Task: estimate the diffusion Monte Carlo on cohesion (with LDA's fixed nodes, against r2SCAN) result for SrSb₂B₂O₇ (R32).
Answer: DMC correction to E_coh -0.06 eV atom⁻¹

Q: What does diffusion Monte Carlo on cohesion (with LDA's fixed nodes, against r2SCAN) give for K₆Be₄O(CO₃)₆ (R3̄)?
A: The DMC correction to E_coh is -0.10 eV atom⁻¹.

Q: What does diffusion Monte Carlo on cohesion (with LDA's fixed nodes, against r2SCAN) give for Al4Si4C7 (R-3m)?
A: The DMC correction to E_coh is 0.02 eV atom⁻¹.

Task: estimate the diffusion Monte Carlo on cohesion (with LDA's fixed nodes, against r2SCAN) result for Be₁₅SiB₂C₆ (P4̄m2).
Answer: DMC correction to E_coh -0.31 eV atom⁻¹

Q: What does diffusion Monte Carlo on cohesion (with LDA's fixed nodes, against r2SCAN) give for chalcopyrite BeSiP₂?
A: The DMC correction to E_coh is -0.12 eV atom⁻¹.

Task: estimate the diffusion Monte Carlo on cohesion (with LDA's fixed nodes, against r2SCAN) result for low quartz (SiO₂).
Answer: DMC correction to E_coh 0.07 eV atom⁻¹

Task: estimate the diffusion Monte Carlo on cohesion (with LDA's fixed nodes, against r2SCAN) result for KLi₄Ba₃H₁₁ (P2₁2₁2₁).
Answer: DMC correction to E_coh 0.01 eV atom⁻¹

Q: What does diffusion Monte Carlo on cohesion (with LDA's fixed nodes, against r2SCAN+rVV10) give for P2O5 (Fdd2)?
A: The DMC correction to E_coh is -0.11 eV atom⁻¹.

Task: estimate the diffusion Monte Carlo on cohesion (with LDA's fixed nodes, against r2SCAN+rVV10) result for Sc₂O₂Se (P3̄m1).
Answer: DMC correction to E_coh -0.27 eV atom⁻¹

Task: estimate the diffusion Monte Carlo on cohesion (with LDA's fixed nodes, against r2SCAN+rVV10) result for Zr(HPO₄)F₂ (P1̄).
Answer: DMC correction to E_coh -0.12 eV atom⁻¹

Task: estimate the diffusion Monte Carlo on cohesion (with LDA's fixed nodes, against r2SCAN) result for K₃SiTe₃ (C2/m).
Answer: DMC correction to E_coh 0.11 eV atom⁻¹

Q: What does diffusion Monte Carlo on cohesion (with LDA's fixed nodes, against r2SCAN) give for cubic antiperovskite Mg₃SbN?
A: The DMC correction to E_coh is -0.13 eV atom⁻¹.

Task: estimate the diffusion Monte Carlo on cohesion (with LDA's fixed nodes, against r2SCAN) result for SiB₅C (Cm).
Answer: DMC correction to E_coh -0.15 eV atom⁻¹

Q: What does diffusion Monte Carlo on cohesion (with LDA's fixed nodes, against r2SCAN) give for Ca₁₀(PO₄)₆S (P3̄)?
A: The DMC correction to E_coh is -0.12 eV atom⁻¹.

Q: What does diffusion Monte Carlo on cohesion (with LDA's fixed nodes, against r2SCAN+rVV10) give for vacancy-ordered double perovskite Rb₂ZrI₆ (Fm3̄m)?
A: The DMC correction to E_coh is -0.05 eV atom⁻¹.

Q: What does diffusion Monte Carlo on cohesion (with LDA's fixed nodes, against r2SCAN+rVV10) give for Sc₂Zr₄O₈Se₂S (P3̄m1)?
A: The DMC correction to E_coh is -0.14 eV atom⁻¹.